## copper (No. 225), (100) cleavage with Sn replacing Cu atoms at the fracture plane, 1 Sn per 4 primitive in-plane unit cells (planar density 3.92 × 10¹⁴ cm⁻²), electrically neutral cell, fracture plane between layers initially 1.79 Å apart
r2SCAN+rVV10 on r2SCAN geometries results
remark: the same calculation in r2SCAN missed its lab check
change in the relaxed work of separation per Sn atom (its segregation energy from the crystal to the new surface, negative if it embrittles): -1.56 eV
relative change in the relaxed work of separation (from the pure crystal's): -24.1 %